Calculated properties

r2SCAN+rVV10 gives Sn<sub>2</sub>Ge<sub>3</sub>Si<sub>3</sub> [No. 8] (+0.8% uniaxial strain along [001]) an E<sub>strain</sub> of 0.412 meV atom⁻¹ and a σ (uniaxial, tension positive) of 0.784 GPa.
r2SCAN+D4 gives S [No. 152] a calculated electronic band gap of 2.3 eV. Experimentally, S (orthorhombic, Fddd) has a band gap of 2.6 eV.
GFN1-xTB (tight binding) gives Al<sub>4</sub>As<sub>3</sub>Sb [No. 160] (+3.6% biaxial strain in the (10-10) plane, other dimensions held) an E<sub>strain</sub> of 24.55 meV atom⁻¹ and a mean in-plane stress (negative in compression) of 4.476 GPa.
DFT-PBEsol predicts that rutile SnO<sub>2</sub> has a lowest Γ-point phonon frequency excluding acoustic modes (imaginary reported as negative) of 102.6 1/cm.
PET-OMat-S+D3(BJ) (machine-learned potential) gives BeHgZn2Te4 [C2] an incompressibility of 49 GPa.
DFT (LDA) predicts that GaAl<sub>2</sub>P<sub>3</sub> [No. 119] (+2% biaxial strain in the (100) plane, other dimensions held) (remark: doubtful) has an electron effective mass of 0.34 m_e.
DFT-PBEsol gives In<sub>5</sub>GaBi<sub>6</sub> [No. 115] (-0.75% biaxial strain in the (100) plane) a cell parameter along the c axis of 14.36 Å, a D<sub>calc</sub> of 9.287 g/cm³, an average nearest-neighbour interatomic distance of 3.073 Å, a minimum first-shell distance around Ga of 3.025 Å, a first-shell Ga bond distance (max.) of 3.044 Å and a strain along the (100) plane normal of 0.764 %.
PBE+D3(BJ) gives orthorhombic MgGeN<sub>2</sub> [No. 33] (-2% biaxial strain in the (001) plane) a volume per atom of 12 A^3/atom.
DFT-PBEsol predicts that TaNbP<sub>2</sub> [No. 44] (+4.5% uniaxial strain along [010]) has a volume per atom of 16 A^3/atom.
DFT-PBEsol gives In2AlAs2Sb [Imm2] (+2.4% biaxial strain in the (010) plane, other dimensions held) an E<sub>strain</sub> of 11.87 meV atom⁻¹ and a mean in-plane stress (negative in compression) of 2.799 GPa.
MACE-MPA-0 (machine-learned potential) gives RuAl2 [I4/mmm] (at 12 GPa) a lowest Γ-point phonon frequency excluding acoustic modes (imaginary reported as negative) of 267.0 1/cm.
SCAN gives PbSi<sub>4</sub>CGe<sub>4</sub> [No. 8] (remark: doubtful) a density of states within about 0.2 eV of the Fermi energy of 0.061 states/eV per atom.
DFT-PBEsol gives a sheet of GeSe (+3% biaxial strain in its plane) an E<sub>strain</sub> of 12.91 meV atom⁻¹ and an average in-plane stress (tensile positive) of 1.695 N/m.
DFT-PBE gives Sn<sub>3</sub>As<sub>4</sub> [No. 215] a polycrystalline Poisson's ratio ν (Hill average) of 0.258, a polycrystalline longitudinal sound velocity of 3.405 km s⁻¹, a v<sub>t</sub> (polycrystal) of 1.944 km s⁻¹ and a θ<sub>D</sub>^el of 209.8 K.
Stillinger-Weber (force field) predicts that Cd3 S1 Se1 Te1 [P1] (Cm chemical order, 71% hetero-pairs) has a volume per atom of 29 A^3/atom.
LAK gives a two-dimensional (2D) nanosheet of SnPbSe<sub>2</sub> (remark: doubtful: it relaxed to a cell whose proportions differ from the given one's by over 8%) an E<sub>form</sub> of -0.5 eV per atom.